{"formula": "monoclinic HfO₂", "case": "nitrogen at the oxygen position, on the O site with 3 Hf neighbours at a mean 2.08 Å, net spin 1 μB at charge +4 and 0 μB at charge +3, in a metastable form at charge +3", "xc": "hybrid DFT (HSE06)", "remark": "it has rearranged away from the named sites; one charge is never the lowest (negative U); the host also self-traps holes; such energies were too low in their lab check", "vertical photoionization energy (hole release from charge +4) [eV]": 3.44}
{"formula": "low quartz (O₂Si)", "case": "iridium at the silicon position, net spin 1 μB at charge -2 and 2 μB at charge -3, in a metastable form at charge -2", "xc": "DFT (r2SCAN)", "remark": "the spin is unsure; a lower electronic state was found; an unsure charge correction; such energies were too low in their lab check", "vertical photoionization energy (electron release from charge -3) [eV]": 2.00, "vertical emission energy if radiative (hole capture at charge -3) [eV]": 4.61}
{"formula": "β-N₄Si₃", "case": "rhodium at the silicon position, net spin 1 μB at charge -2 and 0 μB at charge -3, in a metastable form at charge -2", "xc": "DFT (r2SCAN)", "remark": "one charge is never the lowest (negative U); the spin is unsure; a lower electronic state was found; such energies were too low in their lab check", "vertical photoionization energy (electron release from charge -3) [eV]": 2.85, "vertical emission energy if radiative (hole capture at charge -3) [eV]": 2.14}